Relaxed structures from a DFT study of these cases:
- a 2-atom Co cluster on bare monoclinic WO3(001)
- a single Co adatom on bare monoclinic WO3(001)
- a 3-atom Co cluster on bare monoclinic WO3(001)
- a 4-atom Co cluster on bare monoclinic WO3(001)
- a 5-atom Co cluster on bare monoclinic WO3(001)
- a 6-atom Co cluster on bare monoclinic WO3(001)

They can include metastable forms and reference structures, such as a clean host or a free molecule. Learned potentials proposed many of the starting structures, and made any amorphous part.

A slab (Co2O96W32, net moment 4.3 μB), relaxed in r2SCAN+rVV10 with the first 64 atoms held:
130
Lattice="10.4162 0 0 -0.0416 10.4161 0 0 0 34.3" pbc="T T F"
O 4.424 1.112 2
O 9.318 1.441 2.007
O 9.612 6.32 2
O 4.089 6.649 2.007
W 4.149 1.048 3.661
W 9.276 1.123 3.662
O 8.126 4.812 3.746
O 2.88 4.854 3.699
W 4.048 6.331 3.662
W 9.336 6.256 3.661
O 2.897 10.02 3.746
O 8.067 10.062 3.699
O 2.665 2.281 3.782
O 5.56 5.126 3.781
O 7.852 7.489 3.782
O 0.332 10.335 3.781
O 7.857 2.3 4.171
O 0.109 2.528 4.24
O 5.28 2.56 4.194
O 0.368 5.108 4.168
O 2.628 7.508 4.171
O 5.297 7.736 4.24
O 0.051 7.768 4.194
O 5.555 10.316 4.168
W 1.564 3.659 4.407
W 6.673 3.763 4.408
W 6.751 8.867 4.407
W 1.444 8.971 4.408
O 9.296 0.739 5.964
O 3.805 1.02 5.976
O 4.067 5.947 5.964
O 8.992 6.228 5.976
O 1.916 3.687 6.095
O 6.723 4.072 6.104
O 7.103 8.895 6.095
O 1.494 9.28 6.104
W 4.214 0.994 7.665
W 9.344 1.102 7.664
O 0.459 2.131 7.727
O 5.624 2.179 7.666
O 8.207 2.538 7.728
O 0.05 4.708 7.725
W 9.402 6.202 7.665
W 4.115 6.31 7.664
O 5.646 7.339 7.727
O 0.395 7.387 7.666
O 2.978 7.746 7.728
O 5.237 9.916 7.725
O 3.039 2.491 8.233
O 5.211 4.751 8.222
O 2.626 5.152 8.223
O 8.226 7.699 8.233
O -0.018 9.959 8.222
O 7.813 10.36 8.223
W 1.601 3.622 8.293
W 6.707 3.694 8.293
O 7.883 5.107 8.284
W 6.788 8.83 8.293
W 1.478 8.902 8.293
O 2.654 10.315 8.284
O 4.554 1.029 9.857
O 9.432 1.367 9.868
O 9.741 6.237 9.857
O 4.203 6.575 9.868
O 6.74 3.251 9.984
O 1.21 3.601 10.012
O 1.52 8.484 10.001
O 6.384 8.818 9.995
W 4.189 1.02 11.55
W 4.255 6.175 11.549
W 9.339 6.225 11.548
W 9.457 0.972 11.553
O 2.72 2.133 11.599
O 3.041 4.734 11.566
O 8.297 4.68 11.622
O 5.717 5.054 11.613
O 7.894 7.358 11.564
O 8.233 9.95 11.597
O 3.065 9.9 11.682
O 0.47 10.269 11.668
O 7.965 2.089 12.114
O 5.3 2.476 12.129
W 1.574 3.64 12.105
O 0.454 5.09 12.147
O 2.733 7.297 12.126
O 0.077 7.679 12.107
W 1.603 8.747 12.145
O 5.631 10.313 12.134
O 0.153 2.438 12.171
W 6.839 3.552 12.178
O 5.322 7.638 12.168
W 6.755 8.847 12.16
O 4.276 5.682 13.684
O 8.862 6.215 13.675
O 9.432 0.608 13.777
O 3.787 0.976 13.791
O 2.049 3.554 13.864
O 6.884 3.869 13.904
O 7.114 8.819 13.871
O 1.597 9.062 13.916
O 0.05 4.526 15.059
W 4.275 6.075 15.354
W 9.301 6.268 15.354
O 3.176 7.641 15.428
W 9.442 0.809 15.478
W 4.14 1.012 15.466
O 0.493 7.13 15.472
O 5.635 2.111 15.636
O 5.678 7.276 15.63
O 5.287 9.971 15.712
O 0.516 1.982 15.818
O 8.375 2.358 15.802
W 1.514 3.562 15.805
O 2.712 5.201 16.011
O 8.305 7.628 16.014
W 1.722 8.744 15.966
O 0.134 9.817 16.028
O 3.059 2.443 16.085
O 5.355 4.725 16.064
O 7.962 10.252 16.091
W 6.831 3.477 16.188
O 8.087 4.995 16.235
W 6.7 8.796 16.151
O 2.781 10.227 16.239
Co 9.793 4.409 16.947
Co 1.273 6.05 17.256
O 1.138 4.098 17.593
O 1.624 7.975 17.56
O 6.495 8.715 17.826
O 6.794 3.218 17.86

A slab (Co2O96W32, net moment 3.5 μB), relaxed in r2SCAN+rVV10 with the first 64 atoms held:
130
Lattice="10.4162 0 0 -0.0416 10.4161 0 0 0 34.3" pbc="T T F"
O 4.424 1.112 2
O 9.318 1.441 2.007
O 9.612 6.32 2
O 4.089 6.649 2.007
W 4.149 1.048 3.661
W 9.276 1.123 3.662
O 8.126 4.812 3.746
O 2.88 4.854 3.699
W 4.048 6.331 3.662
W 9.336 6.256 3.661
O 2.897 10.02 3.746
O 8.067 10.062 3.699
O 2.665 2.281 3.782
O 5.56 5.126 3.781
O 7.852 7.489 3.782
O 0.332 10.335 3.781
O 7.857 2.3 4.171
O 0.109 2.528 4.24
O 5.28 2.56 4.194
O 0.368 5.108 4.168
O 2.628 7.508 4.171
O 5.297 7.736 4.24
O 0.051 7.768 4.194
O 5.555 10.316 4.168
W 1.564 3.659 4.407
W 6.673 3.763 4.408
W 6.751 8.867 4.407
W 1.444 8.971 4.408
O 9.296 0.739 5.964
O 3.805 1.02 5.976
O 4.067 5.947 5.964
O 8.992 6.228 5.976
O 1.916 3.687 6.095
O 6.723 4.072 6.104
O 7.103 8.895 6.095
O 1.494 9.28 6.104
W 4.214 0.994 7.665
W 9.344 1.102 7.664
O 0.459 2.131 7.727
O 5.624 2.179 7.666
O 8.207 2.538 7.728
O 0.05 4.708 7.725
W 9.402 6.202 7.665
W 4.115 6.31 7.664
O 5.646 7.339 7.727
O 0.395 7.387 7.666
O 2.978 7.746 7.728
O 5.237 9.916 7.725
O 3.039 2.491 8.233
O 5.211 4.751 8.222
O 2.626 5.152 8.223
O 8.226 7.699 8.233
O -0.018 9.959 8.222
O 7.813 10.36 8.223
W 1.601 3.622 8.293
W 6.707 3.694 8.293
O 7.883 5.107 8.284
W 6.788 8.83 8.293
W 1.478 8.902 8.293
O 2.654 10.315 8.284
O 4.554 1.029 9.857
O 9.432 1.367 9.868
O 9.741 6.237 9.857
O 4.203 6.575 9.868
O 6.753 3.258 10.012
O 1.197 3.627 9.999
O 1.531 8.418 9.978
O 6.429 8.841 10.031
W 4.14 1.019 11.535
W 9.54 0.961 11.542
O 2.723 2.169 11.533
W 4.253 6.173 11.547
W 9.367 6.231 11.546
O 0.512 10.244 11.484
O 3.047 4.748 11.578
O 5.712 5.044 11.638
O 7.901 7.349 11.624
O 3.085 9.877 11.586
O 8.297 4.686 11.654
O 8.24 9.953 11.704
O 0.165 2.43 12.146
W 6.852 3.519 12.118
O 5.325 7.649 12.129
O 0.066 7.682 12.112
W 1.619 8.736 12.128
W 6.749 8.854 12.133
O 7.989 2.084 12.165
O 5.318 2.454 12.154
W 1.586 3.67 12.154
O 0.433 5.11 12.155
O 2.749 7.284 12.156
O 5.619 10.303 12.2
O 9.81 0.472 13.638
O 3.442 0.982 13.658
O 4.328 5.75 13.753
O 8.924 6.173 13.785
O 1.591 9.142 13.831
O 1.988 3.642 13.858
O 6.897 3.895 13.911
O 7.047 8.663 13.932
O 5.496 2.189 15.202
Co 6.86 0.916 15.328
W 9.7 0.875 15.299
W 3.968 0.987 15.29
O 5.399 10.112 15.263
O 8.258 2.176 15.404
W 4.184 6.1 15.426
W 9.325 6.187 15.449
O 2.892 7.443 15.422
O 0.436 2.267 15.557
O 0.203 7.507 15.605
O 0.279 4.933 15.653
O 8.199 10.117 15.739
W 6.834 3.59 15.908
W 6.753 8.721 15.949
O 5.421 7.435 15.957
O 3.017 2.325 16.11
O 5.485 4.804 16.086
W 1.624 8.662 16.121
O 2.962 10.073 16.099
W 1.589 3.669 16.196
O 8.172 4.819 16.196
O 2.924 5.01 16.229
O 8.073 7.441 16.207
O 0.322 10.115 16.196
O 6.734 2.741 17.506
O 6.531 9.454 17.576
Co 6.664 0.907 17.729
O 1.24 3.584 17.846
O 1.72 8.265 17.761

A slab (Co2O96W32, net moment 3.5 μB), relaxed in r2SCAN+rVV10 with the first 64 atoms held:
130
Lattice="10.4162 0 0 -0.0416 10.4161 0 0 0 34.3" pbc="T T F"
O 4.424 1.112 2
O 9.318 1.441 2.007
O 9.612 6.32 2
O 4.089 6.649 2.007
W 4.149 1.048 3.661
W 9.276 1.123 3.662
O 8.126 4.812 3.746
O 2.88 4.854 3.699
W 4.048 6.331 3.662
W 9.336 6.256 3.661
O 2.897 10.02 3.746
O 8.067 10.062 3.699
O 2.665 2.281 3.782
O 5.56 5.126 3.781
O 7.852 7.489 3.782
O 0.332 10.335 3.781
O 7.857 2.3 4.171
O 0.109 2.528 4.24
O 5.28 2.56 4.194
O 0.368 5.108 4.168
O 2.628 7.508 4.171
O 5.297 7.736 4.24
O 0.051 7.768 4.194
O 5.555 10.316 4.168
W 1.564 3.659 4.407
W 6.673 3.763 4.408
W 6.751 8.867 4.407
W 1.444 8.971 4.408
O 9.296 0.739 5.964
O 3.805 1.02 5.976
O 4.067 5.947 5.964
O 8.992 6.228 5.976
O 1.916 3.687 6.095
O 6.723 4.072 6.104
O 7.103 8.895 6.095
O 1.494 9.28 6.104
W 4.214 0.994 7.665
W 9.344 1.102 7.664
O 0.459 2.131 7.727
O 5.624 2.179 7.666
O 8.207 2.538 7.728
O 0.05 4.708 7.725
W 9.402 6.202 7.665
W 4.115 6.31 7.664
O 5.646 7.339 7.727
O 0.395 7.387 7.666
O 2.978 7.746 7.728
O 5.237 9.916 7.725
O 3.039 2.491 8.233
O 5.211 4.751 8.222
O 2.626 5.152 8.223
O 8.226 7.699 8.233
O -0.018 9.959 8.222
O 7.813 10.36 8.223
W 1.601 3.622 8.293
W 6.707 3.694 8.293
O 7.883 5.107 8.284
W 6.788 8.83 8.293
W 1.478 8.902 8.293
O 2.654 10.315 8.284
O 4.554 1.029 9.857
O 9.432 1.367 9.868
O 9.741 6.237 9.857
O 4.203 6.575 9.868
O 6.752 3.261 10.015
O 1.2 3.619 10
O 1.541 8.418 9.979
O 6.43 8.838 10.031
W 4.099 1.071 11.524
W 9.331 6.267 11.539
O 0.114 9.934 11.494
O 2.693 10.248 11.501
W 9.497 0.995 11.55
O 3.027 2.556 11.553
O 5.317 4.745 11.645
O 7.906 5.055 11.596
O 2.659 5.154 11.643
W 4.206 6.218 11.556
O 8.21 7.732 11.646
O 7.885 10.325 11.786
O 0.474 2.148 12.077
W 6.806 3.565 12.121
O 5.646 7.352 12.072
W 1.574 8.78 12.13
W 6.706 8.894 12.135
O 5.58 2.17 12.213
O 8.265 2.458 12.151
W 1.542 3.717 12.154
O 0.045 4.798 12.156
O 0.364 7.364 12.175
O 3.057 7.684 12.16
O 5.252 10.018 12.175
O 3.361 1.085 13.641
O 9.696 0.542 13.652
O 4.221 5.84 13.765
O 8.835 6.271 13.788
O 1.49 9.226 13.822
O 1.91 3.739 13.868
O 6.81 3.972 13.907
O 6.955 8.748 13.949
O 5.401 2.283 15.213
Co 6.764 1.004 15.343
W 9.601 0.964 15.31
W 3.876 1.077 15.277
O 5.305 10.204 15.257
O 8.16 2.263 15.418
W 4.082 6.191 15.438
O 2.781 7.524 15.429
O 0.335 2.363 15.53
W 9.229 6.28 15.453
O 0.096 7.609 15.625
O 0.191 5.032 15.651
O 8.103 10.206 15.763
W 6.74 3.68 15.911
O 5.31 7.532 15.971
W 6.652 8.809 15.954
O 2.915 2.406 16.101
O 5.399 4.902 16.086
W 1.526 8.757 16.129
O 2.868 10.158 16.077
W 1.492 3.756 16.188
O 8.083 4.906 16.197
O 2.834 5.092 16.248
O 7.964 7.523 16.214
O 0.232 10.217 16.211
O 6.637 2.835 17.511
O 6.421 9.55 17.579
Co 6.563 1 17.739
O 1.13 3.653 17.834
O 1.635 8.371 17.77

A slab (Co2O96W32, net moment 4.1 μB), relaxed in PBEsol with the first 64 atoms held:
130
Lattice="10.4162 0 0 -0.0416 10.4161 0 0 0 34.3" pbc="T T F"
O 4.424 1.112 2
O 9.318 1.441 2.007
O 9.612 6.32 2
O 4.089 6.649 2.007
W 4.149 1.048 3.661
W 9.276 1.123 3.662
O 8.126 4.812 3.746
O 2.88 4.854 3.699
W 4.048 6.331 3.662
W 9.336 6.256 3.661
O 2.897 10.02 3.746
O 8.067 10.062 3.699
O 2.665 2.281 3.782
O 5.56 5.126 3.781
O 7.852 7.489 3.782
O 0.332 10.335 3.781
O 7.857 2.3 4.171
O 0.109 2.528 4.24
O 5.28 2.56 4.194
O 0.368 5.108 4.168
O 2.628 7.508 4.171
O 5.297 7.736 4.24
O 0.051 7.768 4.194
O 5.555 10.316 4.168
W 1.564 3.659 4.407
W 6.673 3.763 4.408
W 6.751 8.867 4.407
W 1.444 8.971 4.408
O 9.296 0.739 5.964
O 3.805 1.02 5.976
O 4.067 5.947 5.964
O 8.992 6.228 5.976
O 1.916 3.687 6.095
O 6.723 4.072 6.104
O 7.103 8.895 6.095
O 1.494 9.28 6.104
W 4.214 0.994 7.665
W 9.344 1.102 7.664
O 0.459 2.131 7.727
O 5.624 2.179 7.666
O 8.207 2.538 7.728
O 0.05 4.708 7.725
W 9.402 6.202 7.665
W 4.115 6.31 7.664
O 5.646 7.339 7.727
O 0.395 7.387 7.666
O 2.978 7.746 7.728
O 5.237 9.916 7.725
O 3.039 2.491 8.233
O 5.211 4.751 8.222
O 2.626 5.152 8.223
O 8.226 7.699 8.233
O -0.018 9.959 8.222
O 7.813 10.36 8.223
W 1.601 3.622 8.293
W 6.707 3.694 8.293
O 7.883 5.107 8.284
W 6.788 8.83 8.293
W 1.478 8.902 8.293
O 2.654 10.315 8.284
O 4.554 1.029 9.857
O 9.432 1.367 9.868
O 9.741 6.237 9.857
O 4.203 6.575 9.868
O 6.735 3.277 9.997
O 1.242 3.603 10.026
O 1.52 8.515 10.017
O 6.412 8.819 10.007
W 4.223 1.014 11.564
W 9.44 1.01 11.57
O 8.28 4.703 11.64
O 3.041 4.758 11.618
O 5.704 5.063 11.649
W 4.241 6.215 11.565
W 9.369 6.215 11.561
O 7.917 7.377 11.602
O 8.242 9.965 11.639
O 2.743 2.152 11.652
O 3.055 9.928 11.721
O 0.459 10.276 11.712
O 7.976 2.121 12.109
O 5.311 2.477 12.13
W 1.599 3.632 12.119
O 0.449 5.09 12.138
O 2.749 7.328 12.118
O 0.092 7.673 12.107
W 1.587 8.781 12.149
O 5.632 10.308 12.117
O 0.163 2.444 12.159
W 6.823 3.589 12.193
O 5.336 7.647 12.163
W 6.786 8.839 12.173
O 4.302 5.735 13.71
O 8.873 6.227 13.681
O 9.455 0.677 13.809
O 3.838 0.987 13.834
O 2.005 3.571 13.902
O 6.884 3.872 13.929
O 7.08 8.836 13.902
O 1.597 9.026 13.944
O -0.01 4.502 15.077
W 4.301 6.111 15.388
W 9.284 6.273 15.372
O 3.175 7.646 15.448
W 9.46 0.85 15.52
W 4.131 1.036 15.525
O 0.496 7.099 15.511
O 5.604 2.153 15.73
O 5.672 7.33 15.692
O 8.329 2.347 15.818
O 5.302 10.018 15.808
O 0.486 2.021 15.929
W 1.504 3.623 15.85
O 2.736 5.207 16.047
O 8.287 7.634 16.021
W 1.718 8.746 15.975
O 0.148 9.827 16.038
O 3.02 2.448 16.112
O 5.399 4.772 16.098
O 7.998 10.253 16.144
W 6.838 3.494 16.247
W 6.715 8.835 16.21
O 8.146 4.992 16.32
O 2.784 10.22 16.272
Co 9.871 4.463 16.959
Co 1.291 6.032 17.218
O 1.621 7.921 17.559
O 1.148 4.148 17.683
O 6.808 3.244 17.926
O 6.54 8.732 17.895

A slab (Co2O96W32, net moment 4.1 μB), relaxed in rev-vdW-DF2 with the first 64 atoms held:
130
Lattice="10.4162 0 0 -0.0416 10.4161 0 0 0 34.3" pbc="T T F"
O 4.424 1.112 2
O 9.318 1.441 2.007
O 9.612 6.32 2
O 4.089 6.649 2.007
W 4.149 1.048 3.661
W 9.276 1.123 3.662
O 8.126 4.812 3.746
O 2.88 4.854 3.699
W 4.048 6.331 3.662
W 9.336 6.256 3.661
O 2.897 10.02 3.746
O 8.067 10.062 3.699
O 2.665 2.281 3.782
O 5.56 5.126 3.781
O 7.852 7.489 3.782
O 0.332 10.335 3.781
O 7.857 2.3 4.171
O 0.109 2.528 4.24
O 5.28 2.56 4.194
O 0.368 5.108 4.168
O 2.628 7.508 4.171
O 5.297 7.736 4.24
O 0.051 7.768 4.194
O 5.555 10.316 4.168
W 1.564 3.659 4.407
W 6.673 3.763 4.408
W 6.751 8.867 4.407
W 1.444 8.971 4.408
O 9.296 0.739 5.964
O 3.805 1.02 5.976
O 4.067 5.947 5.964
O 8.992 6.228 5.976
O 1.916 3.687 6.095
O 6.723 4.072 6.104
O 7.103 8.895 6.095
O 1.494 9.28 6.104
W 4.214 0.994 7.665
W 9.344 1.102 7.664
O 0.459 2.131 7.727
O 5.624 2.179 7.666
O 8.207 2.538 7.728
O 0.05 4.708 7.725
W 9.402 6.202 7.665
W 4.115 6.31 7.664
O 5.646 7.339 7.727
O 0.395 7.387 7.666
O 2.978 7.746 7.728
O 5.237 9.916 7.725
O 3.039 2.491 8.233
O 5.211 4.751 8.222
O 2.626 5.152 8.223
O 8.226 7.699 8.233
O -0.018 9.959 8.222
O 7.813 10.36 8.223
W 1.601 3.622 8.293
W 6.707 3.694 8.293
O 7.883 5.107 8.284
W 6.788 8.83 8.293
W 1.478 8.902 8.293
O 2.654 10.315 8.284
O 4.554 1.029 9.857
O 9.432 1.367 9.868
O 9.741 6.237 9.857
O 4.203 6.575 9.868
O 6.739 3.248 9.998
O 1.215 3.599 10.028
O 1.518 8.486 10.018
O 6.383 8.816 10.009
W 4.21 1.01 11.568
W 9.449 0.98 11.57
O 2.696 2.097 11.636
O 8.332 4.644 11.642
O 3.072 4.704 11.591
O 5.748 5.082 11.631
W 4.251 6.185 11.565
W 9.357 6.212 11.565
O 7.872 7.324 11.588
O 8.268 9.915 11.607
O 3.097 9.872 11.709
O 0.501 10.295 11.697
O 7.941 2.057 12.138
W 1.588 3.624 12.136
O 2.709 7.265 12.143
O 0.053 7.7 12.128
O 5.666 10.337 12.149
O 0.126 2.46 12.198
O 5.277 2.499 12.152
W 6.837 3.564 12.205
O 0.481 5.111 12.17
O 5.298 7.659 12.201
W 1.599 8.757 12.169
W 6.773 8.833 12.187
O 4.307 5.658 13.721
O 8.845 6.206 13.708
O 9.448 0.586 13.817
O 3.793 0.959 13.842
O 2.035 3.54 13.915
O 6.896 3.881 13.94
O 7.129 8.82 13.909
O 1.604 9.048 13.959
O 0.003 4.479 15.116
W 4.307 6.069 15.398
W 9.304 6.248 15.393
W 9.46 0.803 15.528
W 4.148 1.004 15.529
O 0.521 7.078 15.506
O 3.202 7.631 15.457
O 5.648 2.105 15.684
O 5.718 7.265 15.676
O 8.374 2.343 15.808
O 5.295 9.956 15.789
O 0.531 1.957 15.898
W 1.521 3.572 15.876
W 1.732 8.719 16.01
O 5.383 4.718 16.147
O 2.73 5.186 16.069
O 8.33 7.625 16.079
O 0.134 9.773 16.081
O 3.07 2.437 16.155
W 6.721 8.79 16.24
O 7.976 10.249 16.19
W 6.851 3.462 16.266
O 2.782 10.211 16.311
O 8.138 4.981 16.357
Co 9.87 4.425 17.027
Co 1.323 5.992 17.328
O 1.645 7.902 17.602
O 1.171 4.067 17.719
O 6.817 3.161 17.944
O 6.496 8.683 17.925

A slab (Co2O96W32, net moment 2.5 μB), relaxed in PBEsol with the first 64 atoms held:
130
Lattice="10.4162 0 0 -0.0416 10.4161 0 0 0 34.3" pbc="T T F"
O 4.424 1.112 2
O 9.318 1.441 2.007
O 9.612 6.32 2
O 4.089 6.649 2.007
W 4.149 1.048 3.661
W 9.276 1.123 3.662
O 8.126 4.812 3.746
O 2.88 4.854 3.699
W 4.048 6.331 3.662
W 9.336 6.256 3.661
O 2.897 10.02 3.746
O 8.067 10.062 3.699
O 2.665 2.281 3.782
O 5.56 5.126 3.781
O 7.852 7.489 3.782
O 0.332 10.335 3.781
O 7.857 2.3 4.171
O 0.109 2.528 4.24
O 5.28 2.56 4.194
O 0.368 5.108 4.168
O 2.628 7.508 4.171
O 5.297 7.736 4.24
O 0.051 7.768 4.194
O 5.555 10.316 4.168
W 1.564 3.659 4.407
W 6.673 3.763 4.408
W 6.751 8.867 4.407
W 1.444 8.971 4.408
O 9.296 0.739 5.964
O 3.805 1.02 5.976
O 4.067 5.947 5.964
O 8.992 6.228 5.976
O 1.916 3.687 6.095
O 6.723 4.072 6.104
O 7.103 8.895 6.095
O 1.494 9.28 6.104
W 4.214 0.994 7.665
W 9.344 1.102 7.664
O 0.459 2.131 7.727
O 5.624 2.179 7.666
O 8.207 2.538 7.728
O 0.05 4.708 7.725
W 9.402 6.202 7.665
W 4.115 6.31 7.664
O 5.646 7.339 7.727
O 0.395 7.387 7.666
O 2.978 7.746 7.728
O 5.237 9.916 7.725
O 3.039 2.491 8.233
O 5.211 4.751 8.222
O 2.626 5.152 8.223
O 8.226 7.699 8.233
O -0.018 9.959 8.222
O 7.813 10.36 8.223
W 1.601 3.622 8.293
W 6.707 3.694 8.293
O 7.883 5.107 8.284
W 6.788 8.83 8.293
W 1.478 8.902 8.293
O 2.654 10.315 8.284
O 4.554 1.029 9.857
O 9.432 1.367 9.868
O 9.741 6.237 9.857
O 4.203 6.575 9.868
O 6.749 3.291 10.02
O 1.226 3.623 10.007
O 1.525 8.451 9.989
O 6.458 8.835 10.036
O 0.492 10.254 11.541
W 4.175 1.017 11.554
W 9.513 0.995 11.56
O 2.749 2.188 11.584
O 3.046 4.766 11.619
W 4.23 6.206 11.564
W 9.4 6.229 11.561
O 3.068 9.907 11.615
O 8.286 4.719 11.686
O 5.694 5.049 11.693
O 7.927 7.367 11.672
O 8.24 9.976 11.744
O 8.003 2.119 12.149
O 0.173 2.445 12.128
W 6.842 3.56 12.148
O 0.44 5.109 12.134
O 2.756 7.318 12.137
O 0.083 7.682 12.112
O 5.338 7.652 12.123
O 5.336 2.449 12.16
W 1.606 3.657 12.177
W 1.605 8.779 12.154
W 6.772 8.841 12.157
O 5.617 10.295 12.184
O 9.816 0.573 13.681
O 3.493 0.985 13.691
O 4.292 5.831 13.781
O 9.007 6.177 13.839
O 1.941 3.647 13.899
O 6.909 3.889 13.942
O 1.585 9.126 13.873
O 7.033 8.67 13.956
O 5.518 2.195 15.228
W 3.989 1 15.339
O 5.407 10.113 15.282
W 9.694 0.91 15.361
Co 6.839 0.912 15.503
O 8.223 2.168 15.506
W 4.181 6.139 15.471
W 9.339 6.201 15.524
O 2.892 7.47 15.529
O 0.405 2.304 15.683
O 0.211 7.519 15.717
O 0.286 4.952 15.785
O 8.2 10.123 15.768
W 6.826 3.606 15.954
O 5.428 7.454 16.012
W 6.761 8.754 15.98
O 3.012 2.341 16.126
O 5.491 4.845 16.095
O 2.958 10.095 16.137
W 1.62 8.698 16.208
O 0.316 10.134 16.232
W 1.605 3.682 16.282
O 8.175 4.832 16.252
O 2.942 5.016 16.252
O 8.073 7.449 16.252
O 6.647 2.748 17.537
O 6.502 9.53 17.589
Co 6.538 0.942 17.756
O 1.715 8.347 17.864
O 1.325 3.598 17.952

A slab (Co2O96W32, net moment 2.5 μB), relaxed in rev-vdW-DF2 with the first 64 atoms held:
130
Lattice="10.4162 0 0 -0.0416 10.4161 0 0 0 34.3" pbc="T T F"
O 4.424 1.112 2
O 9.318 1.441 2.007
O 9.612 6.32 2
O 4.089 6.649 2.007
W 4.149 1.048 3.661
W 9.276 1.123 3.662
O 8.126 4.812 3.746
O 2.88 4.854 3.699
W 4.048 6.331 3.662
W 9.336 6.256 3.661
O 2.897 10.02 3.746
O 8.067 10.062 3.699
O 2.665 2.281 3.782
O 5.56 5.126 3.781
O 7.852 7.489 3.782
O 0.332 10.335 3.781
O 7.857 2.3 4.171
O 0.109 2.528 4.24
O 5.28 2.56 4.194
O 0.368 5.108 4.168
O 2.628 7.508 4.171
O 5.297 7.736 4.24
O 0.051 7.768 4.194
O 5.555 10.316 4.168
W 1.564 3.659 4.407
W 6.673 3.763 4.408
W 6.751 8.867 4.407
W 1.444 8.971 4.408
O 9.296 0.739 5.964
O 3.805 1.02 5.976
O 4.067 5.947 5.964
O 8.992 6.228 5.976
O 1.916 3.687 6.095
O 6.723 4.072 6.104
O 7.103 8.895 6.095
O 1.494 9.28 6.104
W 4.214 0.994 7.665
W 9.344 1.102 7.664
O 0.459 2.131 7.727
O 5.624 2.179 7.666
O 8.207 2.538 7.728
O 0.05 4.708 7.725
W 9.402 6.202 7.665
W 4.115 6.31 7.664
O 5.646 7.339 7.727
O 0.395 7.387 7.666
O 2.978 7.746 7.728
O 5.237 9.916 7.725
O 3.039 2.491 8.233
O 5.211 4.751 8.222
O 2.626 5.152 8.223
O 8.226 7.699 8.233
O -0.018 9.959 8.222
O 7.813 10.36 8.223
W 1.601 3.622 8.293
W 6.707 3.694 8.293
O 7.883 5.107 8.284
W 6.788 8.83 8.293
W 1.478 8.902 8.293
O 2.654 10.315 8.284
O 4.554 1.029 9.857
O 9.432 1.367 9.868
O 9.741 6.237 9.857
O 4.203 6.575 9.868
O 6.748 3.263 10.021
O 1.193 3.617 10.008
O 1.526 8.423 9.99
O 6.424 8.831 10.037
O 0.537 10.274 11.522
W 4.167 1.013 11.558
W 9.518 0.962 11.56
O 2.703 2.133 11.568
O 3.071 4.712 11.578
W 4.236 6.173 11.563
W 9.388 6.225 11.564
O 7.878 7.313 11.646
O 3.115 9.851 11.623
O 8.329 4.66 11.68
O 5.736 5.069 11.674
O 8.267 9.921 11.705
O 0.04 7.708 12.133
O 7.968 2.059 12.182
O 0.139 2.448 12.186
O 5.297 2.475 12.178
W 6.854 3.537 12.167
W 1.593 3.647 12.189
O 0.468 5.132 12.171
O 2.719 7.257 12.174
O 5.293 7.665 12.164
W 1.617 8.755 12.165
W 6.757 8.827 12.174
O 5.649 10.318 12.219
O 9.794 0.469 13.689
O 3.451 0.974 13.718
O 4.294 5.728 13.786
O 8.934 6.16 13.844
O 2.002 3.642 13.901
O 1.591 9.147 13.881
O 6.921 3.897 13.959
O 7.069 8.639 13.965
O 5.52 2.181 15.232
O 5.408 10.082 15.275
W 9.705 0.871 15.365
W 3.988 0.981 15.36
Co 6.848 0.886 15.509
O 8.245 2.148 15.521
W 4.166 6.099 15.471
W 9.331 6.185 15.522
O 2.874 7.438 15.455
O 0.438 2.276 15.601
O 0.296 4.936 15.731
O 0.193 7.523 15.666
O 8.209 10.086 15.823
W 6.836 3.587 15.994
O 5.408 7.427 16.005
W 6.753 8.726 16.014
O 5.492 4.821 16.133
O 3.022 2.32 16.186
W 1.627 8.666 16.21
O 2.981 10.059 16.184
W 1.595 3.659 16.294
O 8.199 4.801 16.301
O 2.932 5.009 16.326
O 8.064 7.413 16.303
O 0.333 10.126 16.29
O 6.654 2.732 17.581
O 6.47 9.48 17.631
Co 6.525 0.911 17.816
O 1.733 8.232 17.853
O 1.226 3.558 17.951
